Simulation summary

## NaLiCl2 in P4/mmm
DFT (PBEsol) results
calculated energy gap: 5.43 eV

## In4AlGaN6 in Cm
HSE06@PBE results
calculated energy gap: 1.30 eV

## Ru3Co (0 0 1) in C2/m, 13.7 Å slab
DFT (r2SCAN) results
calculated energy gap: 0.00 eV

## Pt6Li6Zn2SnGe in Fmm2
DFT (r2SCAN) results
calculated energy gap: 0.00 eV